(-111) facet of monoclinic HfO2, bare before replacement of O by 2 Br at 0.8 nm⁻², recoil ejection of HfBr2 from the surface, kick along the outward normal to the group HfBr2 as a whole with ligands that it shared with its neighbours, which has 5 Hf-O and 3 Br-Hf bonds to the surface and whose Hf lies 1.98 Å below the highest atom, 1.31 nm² cell at 0 K, one trajectory after a recoil of 18.18 eV, the departing fragment being the kicked atoms with any ligands that hung on them, less any that have broken away by r²SCAN molecular dynamics -> local magnetic moment of the ejected fragment (atomic spheres) at 172.42 fs 0.00 Bohr magnetons, local magnetic moment of the ejected fragment (atomic spheres) at 220.42 fs 0.00 Bohr magnetons, local magnetic moment of the ejected fragment (atomic spheres) at 283.32 fs 0.00 Bohr magnetons